Computed values

r2SCAN meta-GGA gives NaYbSiO4 (space group Pnma) a NV (300 K) of 1e+20 cm^-3, a splitting between the top valence band and the next same-spin band of 0.00 eV and an E_VBM − E_VBM(opposite spin) of 0.33 eV.

HSE06 hybrid DFT gives RbCdNiCl6 (space group C2, #5) a calculated direct gap Eg^dir of 1.57 eV.

r2SCAN meta-GGA gives YIr2Si (space group I4_1/amd, #141) an Y-4d N(EF) per eV per Y atom of 0.30, an Ir-5d N(EF) per eV per Ir atom of 0.30 and a Si-3p N(EF) per eV per Si atom of 0.17.

r2SCAN meta-GGA predicts that Y3MgCu2AgIn2 (space group Amm2, #38) has a mean atoms-in-molecules (AIM) basin volume for Y of 17.3 Å^3, a mean atoms-in-molecules (AIM) basin volume for Mg of 8.3 Å^3, a mean atoms-in-molecules (AIM) basin volume for Cu of 27.3 Å^3, a mean atoms-in-molecules (AIM) basin volume for Ag of 28.4 Å^3 and a mean atoms-in-molecules (AIM) basin volume for In of 26.8 Å^3.

r²SCAN+U predicts that Rb2Pu2Br7 (space group Cmmm, #65) has a Pu-projected spin moment magnitude from a calculation with spin-orbit coupling of 5.11 μ_B and a net spin magnetisation including spin-orbit coupling of 10.73 μB per formula unit.

r2SCAN meta-GGA predicts that MgZrO3 (space group R-3, #148) has a valence-band separation Ev1 − Ev2 of 0.01 eV.

r2SCAN meta-GGA predicts that LiNbO3-type ZnSnO3 has a G-modulus of 84.2 GPa, an elastic modulus (E) of 221 GPa, a Poisson's ratio of 0.31, a ρ of 6.86 g/cm^3, a bulk modulus of 193 GPa and an A^U of 0.06.

r²SCAN+rVV10 gives RaAs3 (space group C2/m, #12) an imaginary part of the interband dielectric function at 3 eV of 11 and an imaginary part of the interband dielectric function at 5 eV of 9.5.

r2SCAN meta-GGA predicts that CuAgAuAl (space group F-43m, #216) has a CIE L* of 84, a CIELAB a* of 26, a b* value of 23 and a C* of 35.

r2SCAN meta-GGA gives LaCuGa6 (space group P4/mmm, #123) an intraband plasma frequency of 4.46 eV, a root mean square (RMS) electron velocity on the Fermi surface of 8.27 ×10⁵ m/s, a ρ·λ of 21.8 ×10⁻¹⁶ Ω m², a lowest free-carrier plasma energy of 3.40 eV, a maximum plasma frequency of 4.91 eV and an electrical resistivity times electron mean free path (ρ·λ) for transport along the best axis of 18.5 ×10⁻¹⁶ Ω m².

r2SCAN meta-GGA predicts that Pa2IrS6 (space group P2_1/c, #14) has an Ir–S nearest-neighbor distance of 2.38 Å and a Pa–S nearest-neighbor distance of 2.65 Å.

r²SCAN+U+rVV10 gives KCdTiCl6 (space group C2/c, #15) an electron density-of-states effective mass of 21 m₀, a CB effective density of states at 300 K of 2.4e+21 cm^-3, an energy separation to the next conduction band of the same spin of 0.00 eV, a mdh* of 18 m₀, a NV (300 K) of 1.9e+21 cm^-3 and a splitting between the top valence band and the next same-spin band of 0.00 eV.